Computed values

r2SCAN molecular dynamics predicts that the recoil ejection of Br from the surface of amorphous HfO2 slab, bare before O was replaced by 2 Br at 0.8 per nm² (Br atom 0.40 Å below the topmost atom, with 2 Br-Hf bonds to the surface, recoil along the outward surface normal, 1.19 nm² cell, 0 K) (remark: not checked against measurements; the fragment may still share charge with the slab where its flight was stopped; a learned potential made the glass) has an estimated outward kinetic energy of the ejected Br atom after a recoil of 6.696 eV of 0.35 eV.